Simulation summary

ordered Ga0.5Al0.5P (P-4m2, no. 115), -1.5% uniaxial strain along [100] by WC => energy relative to the unstrained cell 1.830 meV/atom, uniaxial stress, positive in tension -1.983 GPa
Ti3MoSi3Ge (Pm, no. 6), +2% biaxial strain in the (001) plane, other dimensions held by PET-MAD-S 1.6 (machine-learned potential) => energy relative to the unstrained cell 10.36 meV/atom, mean in-plane stress, positive in tension 5.236 GPa
B1 NaCl, -1% uniaxial strain along [001] by LDA => energy relative to the unstrained cell 0.468 meV/atom, uniaxial stress, positive in tension -0.738 GPa
C15 ZrMo2 (Fd-3m, no. 227), +0.8% biaxial strain in the (001) plane by EAM (force field) => energy relative to the unstrained cell 2.541 meV/atom, mean in-plane stress, positive in tension 2.799 GPa